Calculated properties

the gas-phase dissociative electron attachment e⁻ + ZnMe(dmae) → Zn(dmae) + CH3⁻ (dmae: 2-dimethylaminoethoxo) was studied in B2GP-PLYP-D3(BJ)//ωB97X-D3(BJ) (remark: not checked against measurements), where its thermodynamic threshold energy at 0 K equals 3.17 eV.

Within B2GP-PLYP-D3(BJ)//ωB97X-D3(BJ), e + YCl → Y+ + Cl- + e (ion-pair production, gas phase) (remark: not checked against measurements; a ground state's spin is unsure) is found to have a thermodynamic threshold energy at 0 K of 7.91 eV.

Within B2GP-PLYP-D3(BJ)//ωB97X-D3(BJ), the electron-induced cleavage of a free SnF$_{4}$(NH$_{3}$) molecule into neutral SnF$_{4}$, the NH$_{3}$⁺ fragment ion and 2 outgoing electrons (remark: not checked against measurements) is found to have a thermodynamic threshold energy at 0 K of 11.23 eV.

Within CCSD(T)//ωB97X-D3(BJ), the gas-phase dissociative ionization e⁻ + TaCl(NMe2) → TaCl⁺ + NMe2 + 2 e⁻ (remark: not checked against measurements; a ground state's spin is unsure) is found to have a thermodynamic threshold energy at 0 K of 11.84 eV.

the gas-phase dissociative electron attachment e⁻ + SbHF2 → SbF2⁻ + H was studied in ωB97M-V//ωB97X-D3(BJ) (remark: not checked against measurements), where its thermodynamic threshold energy at 0 K equals 1.26 eV.

the gas-phase ion-pair formation e⁻ + TaMe5 → TaMe4⁺ + CH3⁻ + e⁻ was studied in ωB97M-V//ωB97X-D3(BJ) (remark: not checked against measurements), where its thermodynamic threshold energy at 0 K equals 8.01 eV.

Within ωB97M-V//ωB97X-D3(BJ), the reaction FeI(CO)$_{3}$(g) + e⁻ → FeI(CO)$_{2}$⁻(g) + CO(g) (remark: not checked against measurements; the double hybrid and the other functionals disagree; a ground state's spin is unsure; spin-contaminated) is found to have a thermodynamic threshold energy at 0 K of -1.34 eV.

the electron-induced cleavage of a free W(CO)$_{3}$(N$_{2}$) molecule into neutral W(CO)$_{2}$(N$_{2}$), the CO⁺ fragment ion and 2 outgoing electrons was studied in PBE0-D3(BJ)//ωB97X-D3(BJ) (remark: not checked against measurements), where its thermodynamic threshold energy at 0 K equals 16.58 eV.

Within PBE0-D3(BJ)//ωB97X-D3(BJ), the gas-phase dissociative electron attachment e⁻ + SnMe2 → SnMe + CH3⁻ (remark: not checked against measurements) is found to have a thermodynamic threshold energy at 0 K of 2.37 eV.

Within PBE0-D3(BJ)//ωB97X-D3(BJ), the gas-phase dissociative electron attachment e⁻ + Ru(allyl)I(CO)3 → Ru(allyl)(CO)3⁻ + I (remark: not checked against measurements) is found to have a thermodynamic threshold energy at 0 K of 0.42 eV.

the gas-phase dissociative ionization e⁻ + Ni(CO)3(py) → Ni(CO)2(py)⁺ + CO + 2 e⁻ (py: pyridine) was studied in ωB97M-V//ωB97X-D3(BJ) (remark: not checked against measurements; far from the other functionals; the double hybrid and the other functionals disagree), where its thermodynamic threshold energy at 0 K equals 6.98 eV.

dissociative electron attachment to gas-phase CHF$_{2}$CN yielding H⁻ and CF$_{2}$CN (parent molecule: difluoroacetonitrile) was studied in PBE0-D3(BJ)//ωB97X-D3(BJ) (remark: not checked against measurements), where its thermodynamic threshold energy at 0 K equals 3.24 eV.

Within r2SCAN-D4//ωB97X-D3(BJ), the gas-phase dissociative ionization e⁻ + GaMe3(PH3) → GaMe3⁺ + PH3 + 2 e⁻ (remark: not checked against measurements) is found to have a thermodynamic threshold energy at 0 K of 8.68 eV.

the gas-phase dissociative electron attachment e⁻ + NtBu → (CH3)2CN⁻ + CH3 (parent molecule: tert-butylnitrene) was studied in r2SCAN-D4//ωB97X-D3(BJ) (remark: not checked against measurements), where its thermodynamic threshold energy at 0 K equals 0.25 eV.

Within PBE0-D3(BJ)//ωB97X-D3(BJ), the reaction HC$_{3}$N(g) + e⁻ → NCCC⁺(g) + H(g) + 2e⁻ (parent molecule: cyanoacetylene) is found to have a thermodynamic threshold energy at 0 K of 17.20 eV.

the gas-phase dissociative ionization e⁻ + W(C2Me2)(CO)4 → W(C2Me2)(CO)3 + CO⁺ + 2 e⁻ (C2Me2: 2-butyne) was studied in ωB97M-V//ωB97X-D3(BJ) (remark: not checked against measurements), where its thermodynamic threshold energy at 0 K equals 16.03 eV.